Simulation summary

Calculations on Ti5VAg8 in Cmmm (-2.4% biaxial strain in the (001) plane) with PBEsol+DMFT (remark: not the ground state) yield a largest persistent d-electron local moment in the paramagnet of 2.669 Bohr magnetons and a largest instantaneous d-electron local moment of 3.055 Bohr magnetons.
With r2SCAN, we obtain for Sr5Pt4 in C2/m, #12 a formation energy per atom of -0.82 eV atom⁻¹.
Calculations on Ti6C5N in C2/m, #12 with SevenNet-0 (machine-learned potential) yield an average volume per atom of 10.1 Å³ per atom.
Calculations on titanite-type CaGe2O5 in C2/c, #15 (12 GPa) with HSE06+BSE yield a reflectance at 589 nm of 10.29 % and a refractive index n (λ = 589 nm) of 1.944.